Crystal, Space group, Functional, Energy of formation [eV per atom], measured
P2SeS4, I-4, r2SCAN meta-GGA, -0.12, -
SrMg2Ge (strontium magnesium germanide), P42/mmc, r2SCAN meta-GGA, -0.28, -
Na2La2TiV3O12, R32, r2SCAN meta-GGA, -3.00, -
Sr5GeP2, P21/c, r2SCAN meta-GGA, -1.03, -
MnScN2 (manganese scandium nitride), P4/nmm, r2SCAN meta-GGA, -1.36, -
Pd2PtCuHg2, P4mm, r2SCAN meta-GGA, -0.17, -
barium sulfate (BaSO4), I-4, r2SCAN meta-GGA, -2.37, BaSO4 (Pnma): formation enthalpy -1473.2 kJ/mol (298 K)
BaTi2O4, P21/m, r2SCAN+U, -3.17, -
Li2MnScCrO5, Cc, r2SCAN meta-GGA, -2.60, -
cubic CsGeI3, Pm-3m, r2SCAN meta-GGA, -0.92, -
NaFe4In2SbO12, R3, r2SCAN+U, -1.74, -
Bi3O2S2F, I4mm, r2SCAN+rVV10, -1.23, -
BiBeNiO4 (bismuth beryllium nickel oxide), Pnma, r2SCAN+U, -1.64, -
RhAu3Sb2, P21/c, r2SCAN+rVV10, -0.12, -
Al7C, P3, r2SCAN meta-GGA, -0.01, -
half-Heusler MnCoSb, F-43m, r2SCAN meta-GGA, -0.14, -
NiMnTi2N4 (nickel manganese titanium nitride), P4/mmm, r2SCAN meta-GGA, -1.06, -
Ca2RuO5 (calcium ruthenium oxide), P212121, HSE06 hybrid DFT, -1.94, -
intermetallic Li4MgTiGa2, P-4m2, GGA-PBEsol, -0.18, -
intermetallic TiWSn2, P4/n, r2SCAN meta-GGA, -0.03, -
BiHfCl7 (bismuth hafnium chloride), Pmc21, rev-vdW-DF2, -1.53, -
copper manganite (CuMn2O4), P21/c, r2SCAN+U, -1.65, -
Y4MnFe3O12, P21/c, r2SCAN meta-GGA, -2.86, -
Sn3S5 (tin sulfide), P63/mmc, r2SCAN+rVV10, -0.20, -